First-principles data

PBEsol on HSE06 geometries run on GaN, Ti interstitial, charge +3, spin 1/2, about Cs symmetry, nucleus: Ga with 4 N at 1.91 to 2.01 Å, 2.81 Å from the atom with the most spin (remark: the isotropic part lacks core polarization) finished: ⁶⁹Ga isotropic hyperfine coupling = 48.6 MHz, dipolar hyperfine coupling T(⁶⁹Ga) (A∥ = A_iso + 2T) = 1.31 MHz
r2SCAN run on α-Si₃N₄, P interstitial (remark: the spin is unsure; a lower state may be missing) finished: on-site magnetic moment of P in the +2 charge state, integrated over the PAW sphere = 0.39 μB, on-site magnetic moment of P in the 0 charge state, integrated over the PAW sphere = 0.38 μB
rev-vdW-DF2//r2SCAN+rVV10 run on clean Ru(0001) surface, reaction HfCp(NMe2)3 → Hf(C5H5)(NMe2)2* + NMe2* (HfCp(NMe2)3 = (cyclopentadienyl)tris(dimethylamido)hafnium) at a full inhibitor layer of aniline (bound by aniline → C6H6N* + ½ H2; 1.9 per nm²), lateral cell area: 1.57 nm² (remark: not checked against measurements; an unconfirmed saddle) finished: E_TS relative to the separated reactants = 1.44 eV, activation barrier from the adsorbed state = 2.38 eV, inhibitor-induced shift in transition-state energy (inhibited minus uninhibited surface, each at its best site) = 3.21 eV
ωB97M-V//ωB97X-D3(BJ) run on gas-phase fragmentation of GaH₂Cl⁺ to H⁺ and neutral GaHCl (remark: not checked against measurements) finished: ΔE_diss(0 K) = 6.08 eV
r2SCAN+rVV10 run on α-cristobalite SiO₂(101) slab bearing 4.9 single silanols (≡Si-OH) per square nanometer of surface, band of the O-H stretch of OH bonded to Hf and Si (one mode per cell) at the reacting site after the step O-HfCl3* + NH3 → O-HfCl2(NH2)* + HCl (earlier: HfCl4 binds at O-H and loses Cl as HCl), lateral cell size 1.6 nm² (remark: not checked against measurements; the product may have lower forms) finished: IR intensity per cell with the field normal to the surface = 10 km/mol
r2SCAN+rVV10 run on dimerized Si(100)-(2×1) slab bearing one OH per dimer along one side of the row and one H per dimer along the other, MoO2Cl2 adsorbed on a full inhibitor layer of (dimethylamino)trimethylsilane (bound by SiMe3(NMe2) + H* → SiC3H9* + C2H7N; 3.4 per nm²), lateral cell area: 1.18 nm² finished: closest Mo···H contact, Mo of the molecule to H of an inhibitor = 3.25 Å, h(Mo) of the precursor above the uppermost heavy atom of the unperturbed layer = 2.1 Å
r2SCAN run on NiAl (space group No. 221), Co diffusion via vacancies, substitutional on the Al site, paired with V_Al (remark: not checked against measurements; an upper bound; activation energies built on it missed their lab check) finished: barrier to long-range 3D migration = 2.19 eV, energy of the highest solute–vacancy exchange transition state above the lowest-energy solute–vacancy pair = 1.25 eV
r2SCAN-D4/SMD//B3LYP-D4 run on cleavage of the Si–Si bond in the Si cluster model SiH(SiH₃)F-SiH₃ by aqueous OH⁻, microsolvated by 3 extra waters, 1 mol/L etchant, associative route, not the most favorable path found (remark: this method missed its lab check) finished: Δ‡G at 25 °C (greatest increase from the reactants or any preceding local minimum) = 33.9 kJ mol⁻¹
HSE06 on r2SCAN+rVV10 geometries run on 12.5 cat.% Al + 6.25 cat.% Ti co-doped tetragonal Hf₀.₅Zr₀.₅O₂ (P42/nmc) with compensating O vacancies on 3.12% of O sites, no applied stress, one SQS realization with cell contents Hf₁₃Zr₁₃Al₄Ti₂O₆₂ (remark: the same calculation in r2SCAN+rVV10 missed its lab check; a more distorted form of the stress-free polar phase is lower) finished: ΔE relative to the polar Pca2_1 phase = -44.0 meV per formula unit
r2SCAN run on amorphous multicomponent oxide with In, Ga and Zn cations in a mole ratio of 1:3:2, Ga atom (bonded to 5 O; to 4 O without the defect; 2.36 Å from the defect) at interstitial H (charge -1; as a hydroxyl; nearest metals Ga at 2.4 Å, Zn at 2.6 Å, In at 3.0 Å, Ga at 3.1 Å and Zn at 3.3 Å) (remark: not checked against measurements; a learned potential made the glass; metals trap two of the electrons, and in HSE06 such forms are almost never as stable as charge +1; includes a lasting rearrangement of the glass; without the cell's charged background, about 0.2 eV higher per unit of positive charge; with the core hole its sign may differ) finished: initial-state Ga 1s core-level shift (CLS) from the mean Ga binding energy in the defect-free film = 0.14 eV, ΔE_B(Ga 1s, initial state) with respect to the same site in the defect-free cell = 0.39 eV
r2SCAN+rVV10 run on single Ir atom on free-standing ML 1H-WSe₂ with an in-plane Se divacancy, both vacancies in the top face at adjacent sites, at the saddle point for penetration through the sheet finished: distortion energy of the sheet = 3.29 eV
optB88-vdW//r2SCAN+rVV10 run on clean Mo(110) surface, reaction [C4H9S]* + HfCl4 → Cl* + [C4H9S]HfCl3 at a full inhibitor layer of butanethiol (bound by BuSH → C4H9S* + ½ H2; 5.9 per nm²), lateral cell area: 1.54 nm² (remark: not checked against measurements; from a constrained structure, not a true saddle; the top may be a constrained point on the way into the layer) finished: E_TS relative to the separated reactants = 2.79 eV
rev-vdW-DF2 run on Ta(CH3O)5 adsorbed on Si-terminated TaSi2(10-12) (remark: this method missed its lab check on binding energies) finished: adsorption Gibbs free energy ΔG_ads(T, p) at T = 200 °C and p = 10 Pa, harmonic approximation = 0.03 eV, adsorption Gibbs free energy ΔG_ads(T, p) at T = 300 °C and p = 10 Pa, harmonic approximation = 0.38 eV, adsorption Gibbs free energy ΔG_ads(T, p) at T = 400 °C and p = 10 Pa, harmonic approximation = 0.73 eV
r2SCAN ΔSCF on HSE06 geometries run on SiO2 on Si0.75Ge0.25(001) strained to Si, Si atom (bonded to 3 O at 1.61 to 1.64 Å and 1 Si at 2.41 Å; 1.2 Å from the defect's centre; 3.3 Å into the amorphous SiO2 from the interface) at an O vacancy (charge 0; 2.7 Å into the amorphous SiO2 from the interface) in a stack (remark: atoms' shifts narrowly missed their lab check; one small model of the interface; the alloy is an ordered stand-in; the frozen core made Si's shifts 12% too large in test molecules) finished: Si 2p CLS vs. the same atom with the defect absent = -0.77 eV
transition-state theory on r2SCAN+rVV10 run on clean Cu(111) surface, MoOCl4 adsorbed, cell footprint 0.88 nm², gas pressure set to 10 Pa finished: base-10 logarithm of the equilibrium fractional coverage of the intact adsorbate at 250 °C, without reactions = 0.0
DD-PBE0 run on interstitial H in amorphous Ga-Zn-O with an Ga/Zn atomic ratio of 1/1, Fermi level at the conduction band edge, relative to ½H₂ (remark: a learned potential made the glass; not checked against measurements; some of its traps are shallow in r2SCAN, and may ionise in a larger cell) finished: standard deviation of the site-dependent formation energy for the charge state q = -1 = 0.32 eV
r2SCAN+rVV10 run on one Co atom on a free-standing graphene membrane with an O-substituted one-ring nanopore (6 C atoms missing, 6 rim atoms replaced by O) (remark: this method missed its lab check) finished: binding energy at the global-minimum site with respect to the free atom, positive if bound = 1.25 eV, transition-state energy for penetration relative to the free atom = -0.06 eV, energy at the most stable site relative to bulk Co = 3.65 eV, transition-state energy for passing through the sheet, relative to bulk Co = 4.84 eV, lowest-energy-site energy with respect to an adatom on the pristine monolayer = -0.43 eV, energy at the top of the pass-through path measured from the adatom state on the pristine monolayer = 0.77 eV
r2SCAN+rVV10 run on Hf₀.₅Zr₀.₅O₂:Sc (Pca2₁, 6.25% cation-site substitution, 1.56% of O sites vacant for charge balance), (111) film with ε_xx = ε_yy = +3% in the film plane, one Hf₁₅Zr₁₅Sc₂O₆₃ SQS supercell, homogeneous reversal, former spacer layers carrying the polarization afterwards and former polar layers acting as spacers (remark: the band's highest image may be no saddle) finished: transition-state volume per cation = 36.39 Å3, calculated band gap E_g (at the transition state) = 4.03 eV
ωB97X-D3(BJ) run on gaseous CuCp(py), name: (cyclopentadienyl)(pyridine)copper finished: net atomic charge of copper in the Hirshfeld scheme = 0.32 e, q_Hirshfeld(Cp) = -0.49 e, Hirshfeld charge on the pyridine ligand = 0.17 e
r2SCAN+rVV10 run on α-PbO₂-type TiO₂ with 1 Be substituted for Ti and 1 O vacancy per 8 formula units, space group P1, fully optimized lattice, most stable atomic arrangement found (remark: not checked against measurements; the α-PbO2-type cell is partly reconstructed; the α-PbO2-type cell's phonons weren't tested) finished: length of the shortest cell axis = 4.568 Å, length of the second-longest cell vector = 4.948 Å, largest unit cell length = 5.477 Å, formula unit volume V_fu = 30.89 Å3, largest displacement magnitude u_max from ideal positions = 1.34 Å
PBE0-D3(BJ)/SMD//B3LYP-D4 run on Si–N bond cleavage in Si(NH₂)₃-NH₂ (a silicon nitride cluster model) by HF₂⁻ with NH₄⁺ in aqueous solution, 3 more waters included explicitly, 1 mol dm⁻³ etchant with its components already associated, proceeds associatively (remark: this method missed its lab check) finished: Gibbs energy ΔG of the post-reactive complex relative to the reactants at infinite separation (25 °C) = -83.9 kJ mol⁻¹
DD-RSH-CAM run on HfO₂ (space group No. 29), H interstitial finished: minimum H–O interatomic distance in charge state +1 = 0.95 Å, minimum H–Hf interatomic distance in charge state -1 = 1.96 Å
r2SCAN ΔSCF run on amorphous multicomponent oxide with In, Ga and Zn cations in a mole ratio of 5:1:3, O atom (of a hydroxyl; neighbours In at 2.25 Å (which has 6 O), In at 2.33 Å (5 O), In at 2.42 Å (6 O); H at 0.988 Å; 0.99 Å from the defect) at interstitial H (charge -1; as a hydroxyl; nearest metals Zn at 2.6 Å, In at 2.8 Å, In at 2.9 Å, In at 3.1 Å and In at 3.1 Å) (remark: a learned potential made the glass; metals trap two of the electrons, and in HSE06 such forms are almost never as stable as charge +1; includes a lasting rearrangement of the glass; without the cell's charged background, about 0.2 eV higher per unit of positive charge) finished: O 1s core-level binding energy shift relative to the O average in the defect-free film = 0.44 eV
TASK on r2SCAN geometries run on Ge (Fd-3m) with In on 1.56% of the Ge sites (6.8×10²⁰ cm⁻³), periodic array of neutral dopants, at the undoped r2SCAN lattice, no spin-orbit coupling, conduction band edge taken at L (remark: not checked against measurements) finished: Fermi velocity relative to that of the undoped band, corrected for supercell zone folding = 0.99, Bloch spectral weight of the unfolded band at the Fermi level E_F = 87 %, In character of the band at the Fermi surface = 4.7 %, site-projected band weight at the Fermi surface (replaced atom, before doping) = 1.6 %